DFT results

1. the reaction CHCHCHC* + O* → CCHCHC* + OH* on Ir(100): RPBE//rev-vdW-DF2 (remark: not checked against measurements) reaction energy (each species adsorbed separately) -0.23 eV
2. reaction Al(N(CH3)2)(Cp)* → Al(Cp)* + N(CH3)2* on Al-terminated NiAl(100): r2SCAN+rVV10//rev-vdW-DF2 (remark: this method puts whole depositions too far uphill; an adsorbate's ring lies on the surface, and has nearly left its metal) reaction energy (each species adsorbed separately) 0.23 eV
3. reaction Rh(Cp)* → Rh(cyclo[CCHCHCHCH])* + H* on Rh(100): optB88-vdW//rev-vdW-DF2 (remark: this method puts whole depositions too far uphill; an adsorbate's ring lies on the surface, and has nearly left its metal) reaction energy (each species adsorbed separately) 0.04 eV
4. Al(C2H5)3* + ZrF4* → Al(C2H5)3F* + ZrF3* over Al-terminated ZrAl3(110) in the D0_23 structure: rev-vdW-DF2 (remark: this method puts whole depositions too far uphill) reaction energy (each species adsorbed separately) 0.77 eV
5. amorphous SiO2 surface with 4.1 OH nm⁻², etch step (*O)3Si(OH) + HF(g) → (*O)2SiF(OH) + *OH (HF breaking the Si-O back bond, with a neighbouring group of the surface as the proton's relay), Si site, starting Si-O bonds (Å): 1.60, 1.63, 1.64, 1.64, cell 1.45 nm²: r2SCAN+rVV10 (remark: not checked against measurements; one patch of a glass that a learned potential made; one site of one small amorphous model; the surface is metastable, as it has a lower form) reaction energy (from the separated reactants to the product) 0.07 eV, reaction energy (from the separated reactants to the product, at the best site found) -1.68 eV
6. Si2H6* + F* -> SiH3SiH2* + HF* on Mo/Si-terminated tetragonal MoSi2 (110): r2SCAN+rVV10//rev-vdW-DF2 (remark: not checked against measurements; an adsorbate has partly split) reaction energy (each species adsorbed separately) 0.55 eV
7. HCOOH* → CHOH* + O* on Ru(10-15) with 2.4 Me-amd per nm², 1.69 nm² cell, Me-amd: N,N'-dimethylacetamidinate: r2SCAN+rVV10//rev-vdW-DF2 (remark: not checked against measurements) reaction energy (each species adsorbed separately) -1.01 eV